We ran r2SCAN+rVV10 on an isolated HfO2(010) slab of 6 cation layers cleaved from the bulk polar orthorhombic Pmn21 phase (indexed with a = 3.4 Å, b = 5.1 Å, c = 3.8 Å, coverage of 2 H2O per 26 Å² on each surface) (remark: not checked against measurements) and found that its mean bond length of H2O bound to 1 cation (at the surface) is 2.26 Å and its mean Bader charge of H2O bound to 1 cation (at the surface) is 0.01 e.